{"formula": "Sn–VO–Sc complex (threefold O site) in polar-phase HfO2 for Δμ(O) = −2 eV", "xc": "VASP (PBEsol, Makov-Payne)", "relaxation energy for the first trapped electron [eV]": 1.19, "optical ionization energy of the first trapped electron [eV]": 3.69, "effective correlation energy U [eV]": -0.285, "EB [eV]": 0.829}
{"formula": "Si–VO–Sc complex (threefold O site) in ZrO2 at Δμ(O) = −3 eV", "xc": "HSE06", "relaxation energy for the first trapped electron [eV]": 0.988, "optical ionization energy of the first trapped electron [eV]": 1.72, "effective correlation energy U [eV]": -0.665, "EB [eV]": 1.72}